DFT results

| Compound | Space group | Theory | Remark | Enthalpy of mixing ΔH_mix from the P63/mcm end members CoCl₃ and CoBr₃ [meV atom⁻¹] |
|---|---|---|---|---|
| Co2Br5Cl | Amm2 | PET-OMat-S (machine-learned potential) | doubtful: it includes the strain energy of another functional's geometry | -0.938 |